Q: What does binary-encounter-Bethe (BEB) theory on G0W0 levels//ωB97X-D3(BJ) give for gaseous BiF2 (name: bismuth difluoride) (remark: this method missed its lab check)?
A: The maximum of the total ionization cross section σ$_{ion}$(E) for electron collisions is 6.60 Å².

Task: estimate the binary-encounter-Bethe (BEB) theory on G0W0 levels//ωB97X-D3(BJ) result for gaseous SiCl3(OiPr) (name: trichloro(isopropoxy)silane) (remark: this method missed its lab check).
Answer: maximum of the total ionization cross section σ$_{ion}$(E) for electron collisions 22.4 Å²

Q: What does binary-encounter-Bethe (BEB) theory on G0W0 levels//ωB97X-D3(BJ) give for gaseous TaMeCl3 (name: trichloro(methyl)tantalum) (remark: not checked against measurements)?
A: The maximum of the total ionization cross section σ$_{ion}$(E) for electron collisions is 18.4 Å² and the electron energy E$_{max}$ at peak ionization cross section is 68 eV.

Q: What does binary-encounter-Bethe (BEB) theory on G0W0 levels//ωB97X-D3(BJ) give for gaseous HfMe3 (name: trimethylhafnium) (remark: not checked against measurements)?
A: The maximum of the total ionization cross section σ$_{ion}$(E) for electron collisions is 16.2 Å² and the electron energy E$_{max}$ at peak ionization cross section is 64 eV.

Q: What does binary-encounter-Bethe (BEB) theory on Hartree-Fock orbitals with an ωB97M-V threshold give for gaseous InCl2(AsH3) (name: (arsine)dichloroindium) (remark: this method missed its lab check)?
A: The maximum of the total ionization cross section σ$_{ion}$(E) for electron collisions is 15.1 Å².

Task: estimate the binary-encounter-Bethe (BEB) theory on Hartree-Fock orbitals with an ωB97M-V threshold result for gaseous BClBr2 (name: dibromochloroborane) (remark: this method missed its lab check).
Answer: maximum of the total ionization cross section σ$_{ion}$(E) for electron collisions 12.0 Å²

Task: estimate the binary-encounter-Bethe (BEB) theory on G0W0 levels//ωB97X-D3(BJ) result for gaseous HfCl2 (name: hafnium dichloride) (remark: not checked against measurements).
Answer: maximum of the total ionization cross section σ$_{ion}$(E) for electron collisions 12.1 Å² and electron energy E$_{max}$ at peak ionization cross section 62 eV

Task: estimate the binary-encounter-Bethe (BEB) theory on G0W0 levels//ωB97X-D3(BJ) result for gaseous SeH(SiMe3) (name: hydrido(trimethylsilyl)selenium) (remark: this method missed its lab check).
Answer: maximum of the total ionization cross section σ$_{ion}$(E) for electron collisions 18.1 Å²

Task: estimate the binary-encounter-Bethe (BEB) theory on G0W0 levels//ωB97X-D3(BJ) result for gaseous Pt(CO)2(PMe3) (name: dicarbonyl(trimethylphosphine)platinum) (remark: not checked against measurements).
Answer: maximum of the total ionization cross section σ$_{ion}$(E) for electron collisions 27.1 Å² and electron energy E$_{max}$ at peak ionization cross section 74 eV

Task: estimate the binary-encounter-Bethe (BEB) theory on Hartree-Fock orbitals with an ωB97M-V threshold result for gaseous NFBr2 (name: dibromofluoroamine) (remark: this method missed its lab check).
Answer: maximum of the total ionization cross section σ$_{ion}$(E) for electron collisions 9.78 Å²

Task: estimate the binary-encounter-Bethe (BEB) theory on G0W0 levels//ωB97X-D3(BJ) result for gaseous Hf(SiH3)4 (name: tetrakis(silyl)hafnium) (remark: not checked against measurements).
Answer: maximum of the total ionization cross section σ$_{ion}$(E) for electron collisions 24.9 Å² and electron energy E$_{max}$ at peak ionization cross section 56 eV

Task: estimate the binary-encounter-Bethe (BEB) theory on G0W0 levels//ωB97X-D3(BJ) result for gaseous SiI(OMe)3 (name: iodotrimethoxysilane) (remark: this method missed its lab check).
Answer: maximum of the total ionization cross section σ$_{ion}$(E) for electron collisions 21.9 Å²

Task: estimate the binary-encounter-Bethe (BEB) theory on G0W0 levels//ωB97X-D3(BJ) result for gaseous TiCl4(OMe2) (name: tetrachloro(dimethyl ether)titanium) (remark: not checked against measurements).
Answer: maximum of the total ionization cross section σ$_{ion}$(E) for electron collisions 25.0 Å² and electron energy E$_{max}$ at peak ionization cross section 73 eV

Task: estimate the binary-encounter-Bethe (BEB) theory on G0W0 levels//ωB97X-D3(BJ) result for gaseous RhCl2(OH) (name: dichloro(hydroxo)rhodium) (remark: not checked against measurements; a ground state's spin is unsure).
Answer: maximum of the total ionization cross section σ$_{ion}$(E) for electron collisions 14.5 Å² and electron energy E$_{max}$ at peak ionization cross section 77 eV

Task: estimate the binary-encounter-Bethe (BEB) theory on G0W0 levels//ωB97X-D3(BJ) result for gaseous RhMe(CO)3 (name: tricarbonyl(methyl)rhodium) (remark: not checked against measurements).
Answer: maximum of the total ionization cross section σ$_{ion}$(E) for electron collisions 18.7 Å² and electron energy E$_{max}$ at peak ionization cross section 84 eV

Q: What does binary-encounter-Bethe (BEB) theory on G0W0 levels//ωB97X-D3(BJ) give for gaseous Mg(OH)(OMe) (name: hydroxo(methoxo)magnesium) (remark: this method missed its lab check)?
A: The maximum of the total ionization cross section σ$_{ion}$(E) for electron collisions is 9.84 Å².

Q: What does binary-encounter-Bethe (BEB) theory on Hartree-Fock orbitals with an ωB97M-V threshold give for gaseous Se(vinyl)Cl (name: chloro(vinyl)selenium) (remark: this method missed its lab check)?
A: The maximum of the total ionization cross section σ$_{ion}$(E) for electron collisions is 11.8 Å².

Q: What does binary-encounter-Bethe (BEB) theory on G0W0 levels//ωB97X-D3(BJ) give for gaseous InH(NMe2)2 (name: bis(dimethylamido)hydridoindium) (remark: this method missed its lab check)?
A: The maximum of the total ionization cross section σ$_{ion}$(E) for electron collisions is 22.6 Å².

Q: What does binary-encounter-Bethe (BEB) theory on G0W0 levels//ωB97X-D3(BJ) give for gaseous SnCl2(OiPr) (name: dichloro(isopropoxo)tin) (remark: this method missed its lab check)?
A: The maximum of the total ionization cross section σ$_{ion}$(E) for electron collisions is 20.9 Å².

Q: What does binary-encounter-Bethe (BEB) theory on Hartree-Fock orbitals with an ωB97M-V threshold give for gaseous BMe(PH3) (name: methyl(phosphine)boron) (remark: this method missed its lab check; a ground state's spin is unsure)?
A: The maximum of the total ionization cross section σ$_{ion}$(E) for electron collisions is 10.4 Å².

Q: What does binary-encounter-Bethe (BEB) theory on G0W0 levels//ωB97X-D3(BJ) give for gaseous GaF3(py) (name: trifluoro(pyridine)gallium) (remark: this method missed its lab check)?
A: The maximum of the total ionization cross section σ$_{ion}$(E) for electron collisions is 18.1 Å².

Q: What does binary-encounter-Bethe (BEB) theory on G0W0 levels//ωB97X-D3(BJ) give for gaseous BCl2Br (name: bromodichloroborane) (remark: this method missed its lab check)?
A: The maximum of the total ionization cross section σ$_{ion}$(E) for electron collisions is 12.3 Å².

Q: What does binary-encounter-Bethe (BEB) theory on Hartree-Fock orbitals with an ωB97M-V threshold give for gaseous Si(O)HBr (name: bromohydridooxosilicon) (remark: this method missed its lab check)?
A: The maximum of the total ionization cross section σ$_{ion}$(E) for electron collisions is 8.32 Å².

Task: estimate the binary-encounter-Bethe (BEB) theory on Hartree-Fock orbitals with an ωB97M-V threshold result for gaseous Si(OH)(OtBu)2 (name: bis(tert-butoxo)(hydroxo)silicon) (remark: this method missed its lab check).
Answer: maximum of the total ionization cross section σ$_{ion}$(E) for electron collisions 27.6 Å²